Computed values

## tetragonal LaRh2P2 (lanthanum rhodium phosphide) (#129)
DFT (r2SCAN) results
N(E) within ~0.2 eV of E_F: 0.549 states/eV per atom

## hexagonal Zr2MoB6 (zirconium molybdenum boride) (#191), (10-10) face, 9.3 Å thick layer
SG4 results
N(E) within ~0.2 eV of E_F: 0.343 states/eV per atom

## MnCo2Ga3 (P4/mmm)
DFT (r2SCAN) results
N(E) within ~0.2 eV of E_F: 0.397 states/eV per atom
spin polarization near the Fermi level: -23.32 %
Hill shear modulus: 68.55 GPa
Young's modulus E in the Hill approximation: 178.4 GPa
C11: 231.7 GPa
C12: 107.2 GPa

## tetragonal Pt-Pd-Zn compound Pt4PdZn5 (#123), (1 0 1) face, 11.2 Å thick layer
MVS results
N(E) within ~0.2 eV of E_F: 0.276 states/eV per atom

## Ti-Ru compound Ti5Ru3, (110)-cut slab, ~9 Å thick, outermost Ru replaced by Mn
hybrid DFT (HSE06) results
N(E) within ~0.2 eV of E_F: 0.550 states/eV per atom

## CaPtGa (P-6m2), (11-20) surface, 10.7 Å film
DFT-PBEsol results
N(E) within ~0.2 eV of E_F: 0.592 states/eV per atom

## orthorhombic HfZrCuSi4 (hafnium zirconium copper silicide) (#63), (0 0 1) face, 5.5 Å thick layer
DFT (r2SCAN) results
N(E) within ~0.2 eV of E_F: 0.514 states/eV per atom

## monoclinic Pt-Pd compound Pt2Pd5 (#12), (0 0 1) face, 18.2 Å thick layer
BEEF-vdW results
N(E) within ~0.2 eV of E_F: 1.940 states/eV per atom

## PdSn (Pnma), (110) surface, 6.6 Å film
DFT (r2SCAN) results
N(E) within ~0.2 eV of E_F: 0.494 states/eV per atom

## rhombohedral V-Cr compound V4Cr (#166), (10-11) face, 6.9 Å thick layer
DFT (LDA) results
N(E) within ~0.2 eV of E_F: 1.323 states/eV per atom

## orthorhombic Mg-Sc-Zr compound MgScZr2 (#25)
DFT (r2SCAN) results
N(E) within ~0.2 eV of E_F: 0.899 states/eV per atom
mean Fermi speed: 2.474 10⁵ m/s

## tetragonal TiCo4Ge6 (titanium cobalt germanide) (#121), (1 0 0) face, 9.1 Å thick layer
hybrid DFT (HSE06) results
N(E) within ~0.2 eV of E_F: 0.180 states/eV per atom
spin polarization near the Fermi level: -2.36 %
largest on-site spin moment: 1.972 μ_B

## tetragonal YMnGe (yttrium manganese germanide) (#129), (1 0 1) face, 10.3 Å thick layer
hybrid DFT (HSE06) results
N(E) within ~0.2 eV of E_F: 0.326 states/eV per atom
spin polarization near the Fermi level: -17.84 %
largest on-site spin moment: 3.914 μ_B

## tetragonal CaAuCuGe2 (calcium gold copper germanide) (#119), (1 0 0) face, 8.5 Å thick layer
DFT (LDA) results
remark: doubtful
N(E) within ~0.2 eV of E_F: 0.420 states/eV per atom

## Ti3WCo2 (P4/mmm), (110) surface, 8.6 Å film
DFT (r2SCAN) results
N(E) within ~0.2 eV of E_F: 0.940 states/eV per atom

## Ti3Ni2Si4 (C2/m), (001) surface, 13.6 Å film
DFT-PBEsol results
N(E) within ~0.2 eV of E_F: 0.605 states/eV per atom

## LaPd5Ag2 (I4/mmm), (100) surface, 6.2 Å film
DFT-PBEsol results
N(E) within ~0.2 eV of E_F: 0.449 states/eV per atom

## Ba2LaAu (P4mm)
BEEF-vdW results
N(E) within ~0.2 eV of E_F: 1.462 states/eV per atom
mean Fermi speed: 2.432 10⁵ m/s

## tetragonal Ag-Cu compound AgCu5 (#123), (1 1 0) face, 5.6 Å thick layer
DFT (r2SCAN) results
N(E) within ~0.2 eV of E_F: 0.373 states/eV per atom

## monoclinic Zr2CoSi2 (zirconium cobalt silicide) (#12), (0 0 1) face, 8.2 Å thick layer
vdW-DF3-opt2 results
N(E) within ~0.2 eV of E_F: 0.916 states/eV per atom

## AuAg2In (I-4m2), (100) surface, 6.3 Å film
hybrid DFT (HSE06) results
N(E) within ~0.2 eV of E_F: 0.252 states/eV per atom

## tetragonal LaFeCN (#129), (1 0 0) face, 9.0 Å thick layer
DFT (r2SCAN) results
N(E) within ~0.2 eV of E_F: 0.427 states/eV per atom

## monoclinic Ba-Mg-Sc-Bi compound Ba2Mg2ScBi4 (#12), (0 0 1) face, 7.2 Å thick layer
DFT-PBEsol results
remark: doubtful
N(E) within ~0.2 eV of E_F: 0.517 states/eV per atom

## cubic Rb2AgNiF6 (rubidium silver nickel fluoride) (#225), (1 1 0) face, 11.9 Å thick layer
DFT (r2SCAN) results
N(E) within ~0.2 eV of E_F: 0.131 states/eV per atom
spin polarization near the Fermi level: 100 %
largest on-site spin moment: 1.274 μ_B